Calculated properties

compound	symmetry	theory	elastic constant C44 [GPa]	Poisson's ratio (Hill average)	longitudinal speed of sound in a polycrystal [km/s]	transverse speed of sound in a polycrystal [km/s]	elastic Debye temperature [K]
AlInS3	R-3c, #167	MACE-MPA-0 (machine-learned potential)	24.02	0.356	5.183	2.453	304.3